HSE predicts that NaPrSe2 (R-3m) has a density of states within about 0.2 eV of the Fermi energy of 0.633 states/eV per atom, a spin polarisation near the Fermi level of 100 % and a highest spin magnetic moment among all atomic sites of 2.071 μ_B.

DFT-LDA predicts that PtAu (R-3m) has a density of states within about 0.2 eV of the Fermi energy of 0.592 states/eV per atom and an average band velocity magnitude at E_F of 6.480 10⁵ m/s.

r²SCAN predicts that BaScSn (P4/nmm) has a density of states within about 0.2 eV of the Fermi energy of 1.167 states/eV per atom, a direction-averaged Drude plasma frequency of 2.365 eV, a basal-plane Drude plasma energy ħω_p of 2.317 eV, a ħω_p,c of 2.458 eV, a directionally averaged resistivity–mean free path product of 22.99 10⁻¹⁶ Ω m² and a bulk resistivity × MFP, basal plane of 22.28 10⁻¹⁶ Ω m².

GGA-PBEsol predicts that MoP2 (C2/m) has a density of states within about 0.2 eV of the Fermi energy of 0.219 states/eV per atom, a VRH shear modulus G of 126.5 GPa, a Young's modulus (Voigt–Reuss–Hill average) of 312.3 GPa, a Poisson's ratio from the Hill-averaged bulk and shear moduli of 0.234, a longitudinal wave speed c_L in a polycrystal of 7.719 km/s and a shear sound speed (polycrystalline) of 4.549 km/s.

r²SCAN predicts that Co2PtNi (I4/mmm) (-2% (100) biaxial strain) has a density of states within about 0.2 eV of the Fermi energy of 0.758 states/eV per atom, an average band velocity magnitude at E_F of 4.050 10⁵ m/s, a spin polarisation near the Fermi level of -64.53 %, a highest spin magnetic moment among all atomic sites of 2.082 μ_B, a strain energy per atom of 5.952 meV per atom and a mean in-plane stress σ_∥ (positive = tensile) of -3.364 GPa.

HSE predicts that MgTiRu2 (P4/mmm) (with the lattice vectors of MgVRu2) has a density of states within about 0.2 eV of the Fermi energy of 0.602 states/eV per atom and an average band velocity magnitude at E_F of 5.648 10⁵ m/s.

r²SCAN+D3(BJ) gives Hf2Au3Li (P4mm) (with the lattice vectors of Hf2Au3Cu) a density of states within about 0.2 eV of the Fermi energy of 0.467 states/eV per atom.

rSCAN gives TaCr2Mn (F-43m) a density of states within about 0.2 eV of the Fermi energy of 0.516 states/eV per atom and an average band velocity magnitude at E_F of 2.558 10⁵ m/s.

MS-PBEl gives RbF2 (I4/mmm) (+3% uniaxial strain along [100], other dimensions held) a density of states within about 0.2 eV of the Fermi energy of 1.699 states/eV per atom and an average band velocity magnitude at E_F of 0.616 10⁵ m/s.

rVV10 predicts that HfPt2Se5Te (P3m1) (-2.4% biaxial strain in the (0001) plane, other dimensions held) has a density of states within about 0.2 eV of the Fermi energy of 0.164 states/eV per atom, a strain energy per atom of 15.07 meV per atom and a mean in-plane stress σ_∥ (positive = tensile) of -4.320 GPa.

HSE gives Zr4CN3 (Amm2) a density of states within about 0.2 eV of the Fermi energy of 0.375 states/eV per atom.

GGA-PBEsol gives CdHfSb (P4/nmm) a density of states within about 0.2 eV of the Fermi energy of 0.404 states/eV per atom, a VRH shear modulus G of 37.67 GPa, a Young's modulus (Voigt–Reuss–Hill average) of 98.27 GPa, an elastic tensor component C11 of 110.8 GPa, an elastic tensor component C12 of 62.98 GPa and an elastic tensor component C13 of 61.72 GPa.